With r2SCAN with semicore states, we obtain for an O atom (bonded to 2 Ga and 1 Zn at 1.83 to 1.93 Å) in amorphous InGaZnO4 of low density (5.24 g/cm³) (defect-free, quenched sample 8) (remark: such values missed their lab check; a learned potential made the glass) a quadrupole coupling C_Q of ¹⁷O of 4.39 MHz.